Compound & Space group & Functional & Result \\
\hline
orthorhombic barium bromate & #43 & HSE06 & theoretical minimum vertical gap between the valence and conduction bands 6.49 eV; theoretical fundamental gap including spin–orbit effects 6.37 eV; calculated density 3.92 g/cc; energy relative to competing phases 194 meV/atom \\
tetragonal LiPd$_{2}$Ag$_{3}$ & #123 & r²SCAN & total magnetic moment per atom 0.0 μ_B/atom \\